Relaxed structures from a DFT study of CoCl2 adsorbed on Al/Co-terminated CoAl(110) precovered with 14.3 Al per nm²

They can include metastable forms and reference structures, such as a clean host or a free molecule. Learned potentials proposed many of the starting structures, and made any amorphous part.

A slab (Al45Cl2Co33), relaxed in rev-vdW-DF2 with the first 32 atoms held:
80
Lattice="9.8332 0 0 -3.2777 9.2708 0 0 0 25" pbc="T T F"
Al 0 0 6
Co 2.458 0 6
Al 4.917 0 6
Co 7.375 0 6
Co -0.819 2.318 6
Al 1.639 2.318 6
Co 4.097 2.318 6
Al 6.555 2.318 6
Al -1.639 4.635 6
Co 0.819 4.635 6
Al 3.278 4.635 6
Co 5.736 4.635 6
Co -2.458 6.953 6
Al 0 6.953 6
Co 2.458 6.953 6
Al 4.917 6.953 6
Co 0.819 1.159 8.007
Al 3.278 1.159 8.007
Co 5.736 1.159 8.007
Al 8.194 1.159 8.007
Al 0 3.477 8.007
Co 2.458 3.477 8.007
Al 4.917 3.477 8.007
Co 7.375 3.477 8.007
Co -0.819 5.794 8.007
Al 1.639 5.794 8.007
Co 4.097 5.794 8.007
Al 6.555 5.794 8.007
Al -1.639 8.112 8.007
Co 0.819 8.112 8.007
Al 3.278 8.112 8.007
Co 5.736 8.112 8.007
Al 0.004 0.005 10.021
Co 7.381 -0.001 9.998
Al 1.631 2.315 10.014
Co 4.098 2.314 10.011
Al 6.559 2.323 10.02
Co 9.007 2.327 10.017
Al -1.641 4.64 10.041
Co 0.812 4.639 10.013
Al 3.285 4.636 10.004
Co 5.743 4.63 10.019
Co 2.457 6.948 9.982
Al 4.925 6.943 10.007
Co -2.452 6.956 10.025
Al -0.008 6.952 10.013
Co -0.824 9.27 10.012
Al 1.633 9.268 9.999
Co 5.738 1.128 12.009
Co 0.814 1.174 12.04
Al 3.273 1.163 12.039
Al 8.194 1.15 12.036
Co 2.444 3.501 11.996
Al 4.898 3.454 12.049
Al 1.66 5.817 12.006
Co 4.131 5.767 12.021
Co 0.804 8.111 12.005
Al 3.282 8.076 11.964
Co 5.732 8.104 12.031
Al -0.008 3.495 12.057
Co 7.354 3.477 12.092
Co -0.798 5.823 12.101
Al 6.567 5.809 12.056
Al -1.64 8.121 12.08
Al 6.555 2.17 14.038
Al 1.692 2.42 14.012
Al 3.078 4.701 14.034
Al 4.775 7.069 14.032
Al 1.817 9.142 13.957
Al -1.588 4.735 14.098
Al 0.191 6.896 14.119
Al 6.431 9.202 14.051
Al 5.67 4.615 14.694
Al -0.931 9.232 14.758
Al -0.794 2.344 14.867
Al 4.098 2.114 15.265
Al 2.568 6.854 15.453
Co 0.896 8.497 15.95
Cl 4.093 1.176 17.318
Cl 2.019 7.198 17.584

A slab (Al45Cl2Co33), relaxed in rev-vdW-DF2 with the first 32 atoms held:
80
Lattice="9.8332 0 0 -3.2777 9.2708 0 0 0 25" pbc="T T F"
Al 0 0 6
Co 2.458 0 6
Al 4.917 0 6
Co 7.375 0 6
Co -0.819 2.318 6
Al 1.639 2.318 6
Co 4.097 2.318 6
Al 6.555 2.318 6
Al -1.639 4.635 6
Co 0.819 4.635 6
Al 3.278 4.635 6
Co 5.736 4.635 6
Co -2.458 6.953 6
Al 0 6.953 6
Co 2.458 6.953 6
Al 4.917 6.953 6
Co 0.819 1.159 8.007
Al 3.278 1.159 8.007
Co 5.736 1.159 8.007
Al 8.194 1.159 8.007
Al 0 3.477 8.007
Co 2.458 3.477 8.007
Al 4.917 3.477 8.007
Co 7.375 3.477 8.007
Co -0.819 5.794 8.007
Al 1.639 5.794 8.007
Co 4.097 5.794 8.007
Al 6.555 5.794 8.007
Al -1.639 8.112 8.007
Co 0.819 8.112 8.007
Al 3.278 8.112 8.007
Co 5.736 8.112 8.007
Al 4.918 0.006 10.04
Co 7.375 0.001 10.013
Co -0.814 2.311 9.991
Al 1.642 2.31 10.013
Co 4.106 2.322 10.02
Al 6.556 2.316 10.012
Al -1.639 4.638 10.006
Co 0.815 4.641 10.011
Al 3.274 4.639 10.003
Co 5.736 4.636 9.992
Co 7.374 6.945 10.015
Al -0.006 6.957 10.037
Co 2.442 6.965 10.013
Al 4.912 6.954 10.003
Al -3.27 9.264 10.015
Co -0.811 9.264 10.016
Co 0.847 1.127 12.033
Al 3.286 1.177 12.024
Al 8.22 1.167 12.014
Al -0.01 3.455 11.996
Co 2.459 3.491 12.022
Al 4.941 3.52 12.038
Co 7.389 3.483 11.993
Al 1.613 5.806 12.034
Co 4.071 5.806 11.981
Al 6.534 5.772 12.038
Al -1.662 8.081 12.044
Al 3.278 8.117 12.034
Co 5.725 8.093 12.036
Co 5.76 1.207 12.098
Co -0.848 5.762 12.092
Co 0.8 8.136 12.11
Al 1.476 2.506 14.019
Al 3.224 4.681 13.976
Al 4.937 6.936 14.025
Al 6.389 9.262 14.044
Al 6.743 2.32 14.07
Al 8.218 4.547 14.083
Al -0.051 6.833 14.093
Al 1.875 9.246 14.081
Al 2.46 0.043 14.531
Al 4.074 2.297 14.707
Al 2.404 6.913 15.015
Al 5.602 4.757 15.292
Al -0.631 2.124 15.456
Co 7.399 3.482 15.991
Cl 5.928 4.473 17.498
Cl 8.745 2.473 17.61

A slab (Al45Cl2Co33), relaxed in rev-vdW-DF2 with the first 32 atoms held:
80
Lattice="9.8332 0 0 -3.2777 9.2708 0 0 0 25" pbc="T T F"
Al 0 0 6
Co 2.458 0 6
Al 4.917 0 6
Co 7.375 0 6
Co -0.819 2.318 6
Al 1.639 2.318 6
Co 4.097 2.318 6
Al 6.555 2.318 6
Al -1.639 4.635 6
Co 0.819 4.635 6
Al 3.278 4.635 6
Co 5.736 4.635 6
Co -2.458 6.953 6
Al 0 6.953 6
Co 2.458 6.953 6
Al 4.917 6.953 6
Co 0.819 1.159 8.007
Al 3.278 1.159 8.007
Co 5.736 1.159 8.007
Al 8.194 1.159 8.007
Al 0 3.477 8.007
Co 2.458 3.477 8.007
Al 4.917 3.477 8.007
Co 7.375 3.477 8.007
Co -0.819 5.794 8.007
Al 1.639 5.794 8.007
Co 4.097 5.794 8.007
Al 6.555 5.794 8.007
Al -1.639 8.112 8.007
Co 0.819 8.112 8.007
Al 3.278 8.112 8.007
Co 5.736 8.112 8.007
Al 4.918 0.015 10.034
Co 7.374 0.001 10.001
Co -0.819 2.32 9.991
Al 1.63 2.316 10.001
Co 4.088 2.325 10.023
Al 6.542 2.312 10.035
Co 0.814 4.64 10.014
Al 3.277 4.645 10.001
Co 5.741 4.635 10.003
Al 8.19 4.627 10.024
Co -2.446 6.944 10.031
Al 0.007 6.96 10.023
Co 2.456 6.952 9.991
Al 4.935 6.954 10.014
Al -3.272 9.253 10.014
Co -0.818 9.267 10.003
Al 8.212 1.163 11.947
Al 3.279 8.094 11.947
Co 0.834 1.133 11.989
Al 3.272 1.145 12.016
Co 2.441 3.489 11.994
Al 4.928 3.487 12.016
Co 7.344 3.474 12.033
Co -0.816 5.792 12.041
Co 4.126 5.789 11.989
Co 0.811 8.142 12.033
Al -0.027 3.449 12.06
Al 1.656 5.829 12.06
Al 6.556 5.805 12.079
Al -1.649 8.107 12.078
Co 5.731 8.115 12.106
Co 5.735 1.16 12.218
Al 1.627 2.354 13.966
Al -1.587 4.63 14.017
Al 3.24 4.636 13.964
Al 0.021 6.906 14.016
Al 9.655 0.223 14.074
Co 0.825 4.632 14.103
Al 4.646 7.046 14.073
Al 7.11 2.103 14.16
Al 2.024 8.82 14.16
Al 4.441 2.075 14.421
Al 2.561 0.017 14.762
Al 5.755 4.533 14.762
Al 2.151 6.413 15.549
Al -0.415 2.781 15.55
Cl -0.454 2.657 17.667
Cl 2.259 6.492 17.666
